Simulation summary

When the (11-20) surface of Pb4SnS2Te3 (R-3m) (8.8 Å film) is calculated with r²SCAN, the surface energy is 0.2 J/m2.

When the (11-20) surface of hexagonal C2 Nb1 Ta1 (#187) (4.7 Å film) is calculated with MACE-MPA-0 (machine-learned potential), the surface energy is 2.8 J/m2.

We ran GGA-PBEsol on the (100) surface of Pt2Mo-type VNi2 (Immm) (5.0 Å film) and found that its surface energy is 3.1 J/m2.

When the (001) surface of rock salt HfN (#225) (9.1 Å film) is calculated with GGA-PBE, the surface energy is 1.5 J/m2.

When the (11-20) surface of trigonal As2 Ga2 In1 P1 (#156) (8.2 Å film) is calculated with PET-OMat-S (machine-learned potential), the surface energy is 0.5 J/m2.

We ran GGA-PBE on the (11-20) surface of rhombohedral C1 Hf1 N1 Ti1 (#160) (6.3 Å film) and found that its surface energy is 3.0 J/m2.

When the (010) surface of Sb4SeTe5 (Cm) (8.5 Å film) is calculated with MACE-MPA-0 (machine-learned potential), the surface energy is 0.2 J/m2.

When the (110) surface of tetragonal Nb1 Ru2 Ta1 (#123) (8.7 Å film) is calculated with GGA-PBE, the surface energy is 2.4 J/m2.

We ran GGA-PBEsol on the (010) surface of orthorhombic N2 Na3 O6 P1 (#44) (15.7 Å film) and found that its surface energy is 0.2 J/m2.

We ran GGA-PBE on the (0001) surface of beta-MoSi2 (4.4 Å film) (remark: doubtful: it includes the strain energy of another functional's geometry) and found that its surface energy is 2.0 J/m2.

When the (001) surface of Na4IrO4 (I4/m) (9.5 Å film) is calculated with r²SCAN (remark: doubtful: it includes the strain energy of another functional's geometry), the surface energy is 0.2 J/m2.

We ran r²SCAN on the (110) surface of orthorhombic Ge2 Si2 Ta1 Ti1 (#22) (4.2 Å film) and found that its surface energy is 1.3 J/m2.